Calculations on SrCo3Rh2P2 (Cm) with HSE06 yield an E_f of -0.39 eV atom⁻¹. With HSE06, we obtain for Ti4NbCN4 (I4/mmm) (remark: doubtful: it includes the strain energy of another functional's geometry) an E_f of -1.57 eV atom⁻¹. Calculations on Fe13Sn3 (Pm-3m) with PET-OMat-S (machine-learned potential) yield an E_f of 0.06 eV atom⁻¹. Calculations on anti-NiAs-type rhodium monoboride with PET-OMAD-S (machine-learned potential) yield an E_f of -0.44 eV atom⁻¹. Calculations on alpha-Cu2BaSe2 with PBEsol yield an E_f of -0.92 eV atom⁻¹. With PBEsol, we obtain for orthorhombic Pt7CuAg6 (Amm2) an E_f of -0.02 eV atom⁻¹. With PBEsol, we obtain for rhombohedral Bi2Au3Na2Rb (R-3m) an E_f of -0.30 eV atom⁻¹. Calculations on Sc2VAlO6 (R3) with r²SCAN+D3(BJ)-ATM yield an E_f of -3.40 eV atom⁻¹. Calculations on HfAuIn (Cmcm) with HSE06 (remark: doubtful: it includes the strain energy of another functional's geometry) yield an E_f of -0.36 eV atom⁻¹. With optB88-vdW, we obtain for a free-standing 2D crystal of rhombohedral PtSSe (R-3m) (1 ML) an E_f of -0.34 eV atom⁻¹. Calculations on ZrCu2Zn (Fm-3m) with MS1 (remark: doubtful: it includes the strain energy of another functional's geometry) yield an E_f of -0.28 eV atom⁻¹. With PBEsol, we obtain for HfN (P63/mmc) an E_f of -1.92 eV atom⁻¹. As measured, HfN (Fm-3m) has a formation enthalpy of -374 kJ/mol, or -1.94 eV/atom (298 K).